Simulation summary

formula; system; method; remark; transition-state energy relative to the adsorbed state [eV]; ETS relative to the separated reactants [eV]
amorphous SiO2 with 4.1 OH per nm²; reaction O-H* + Hf(MeCp)2Me2 → O-Hf(MeCp)2Me* + CH4 (Hf(MeCp)2Me2 = dimethylbis(methylcyclopentadienyl)hafnium), 1.45 nm² cell; rev-vdW-DF2//r²SCAN+rVV10; "r2SCAN+rVV10 missed its lab check on barriers; one patch of a glass that a learned potential made; the slab has a lower form"; 0.49; -0.45
clean Cu(111); "reaction Hhfac → C5HF6O2* + H* (by C-H scission; Hhfac = hexafluoroacetylacetone (enol)), 0.88 nm² of surface per supercell"; rev-vdW-DF2//r²SCAN+rVV10; r2SCAN+rVV10 missed its lab check on barriers; 1.31; 1.18